{"formula": "Os adatom defect in free-standing monolayer MoTe2 (2H phase)", "xc": "r2SCAN+rVV10", "remark": "the same atoms are lower as another defect; such values missed their lab check", "E(1+/0) - E_VBM [eV]": -0.05, "E_CBM - E(1+/0) [eV]": 1.22, "vacuum-aligned ε(+1/0) [eV]": -5.12, "E(0/1−) - E_VBM [eV]": 1.07, "E_CBM - E(0/1−) [eV]": 0.10, "vacuum-aligned ε(0/-1) [eV]": -4.00}
{"formula": "reaction NH3* + Br* → NH2* + HBr* on Si-terminated NbSi2(10-12)", "xc": "RPBE//rev-vdW-DF2", "activation barrier from reactants adsorbed at infinite separation [eV]": 1.39}